HSE predicts that CuHg8Cd7O16 (C2/m) has an E_f of -0.65 eV/atom.

r²SCAN+rVV10 gives TlBr (Cmcm) an E_f of -0.94 eV/atom. Experimentally, TlBr (Pm-3m) has a formation enthalpy of -41.5 kcal/mol (298 K).

r²SCAN gives ZnS2O7 (P21/c) an E_f of -1.42 eV/atom.

r²SCAN gives Zr10Ni4Pt6In6Sb3Te (P1) an E_f of -0.89 eV/atom.

r²SCAN+rVV10 gives Pt11Bi16I6 (P42_12) an E_f of -0.29 eV/atom.

r²SCAN predicts that Li2Mo3Se4 (R-3) has an E_f of -0.88 eV/atom.

r²SCAN predicts that Ac4Al3CrO12 (Im-3m) has an E_f of -3.49 eV/atom.

r²SCAN+rVV10 predicts that TlRhS2 (R-3m) has an E_f of -0.53 eV/atom.

r²SCAN+D4 gives GeSe (Cmcm) an E_f of -0.22 eV/atom. In the lab, GeSe (Pnma) shows a formation enthalpy of -50.3 kJ/mol (298.15 K).

r²SCAN predicts that Ba2Zr11ZnAl2Bi2 (I4/mmm) has an E_f of -0.38 eV/atom.

HSE gives MgZn5O6 (P6_3cm) an E_f of -1.73 eV/atom.

r²SCAN predicts that K3HgInTeS3 (P2_1/c) has an E_f of -1.03 eV/atom.

r²SCAN+rVV10 predicts that RbNbTe2 (P6_3/mmc) has an E_f of -0.77 eV/atom.

r²SCAN gives Co2GaGe (Fm-3m) an E_f of -0.06 eV/atom.

r²SCAN predicts that Na2SnSe2S (C2/m) has an E_f of -0.97 eV/atom.

r²SCAN+rVV10 predicts that Cu2Cd2Zn5GeS10 (Pmm2) has an E_f of -0.74 eV/atom.

r²SCAN predicts that KBa4AuS4 (I4/mmm) has an E_f of -1.97 eV/atom.

r²SCAN predicts that La2BiSb (P4/mmm) has an E_f of -1.42 eV/atom.

r²SCAN gives Mo3ReSi8 (Pm) an E_f of -0.42 eV/atom.

r²SCAN+rVV10 predicts that K6Sc3Sb7Se18 (P-31m) (no spin) has an E_f of -1.01 eV/atom.

r²SCAN predicts that BaIn4O7 (Cmcm) has an E_f of -1.94 eV/atom.

r²SCAN gives La2TaVO6 (P21/c) an E_f of -3.23 eV/atom.

r²SCAN gives CaTe2O5 (Pbcn) an E_f of -1.73 eV/atom.

HSE predicts that Ca2Si5N8 (Pmn2_1) has an E_f of -1.26 eV/atom.

r²SCAN+rVV10 gives Al4Sb2Te2Se (Cm) an E_f of -0.47 eV/atom.

r²SCAN gives Hf2AgN (Cmcm) an E_f of -1.00 eV/atom.

HSE predicts that ZnSO4 (P212121) has an E_f of -1.51 eV/atom. In experiments on ZnSO4 (orthorhombic, Pnma), the formation enthalpy is -978.2 kJ/mol (298 K).

r²SCAN+rVV10 gives AgIn3As2Se2 (P-4m2) an E_f of -0.42 eV/atom.

r²SCAN predicts that Fe2GaB2 (Cmcm) has an E_f of -0.15 eV/atom.

r²SCAN gives L12 VCo3 an E_f of -0.04 eV/atom.

r²SCAN+rVV10 predicts that OsInGa2 (Pmn2_1) has an E_f of -0.19 eV/atom.

r²SCAN+rVV10 gives Mo2O3(AsO4)2 (P4/n) an E_f of -1.60 eV/atom.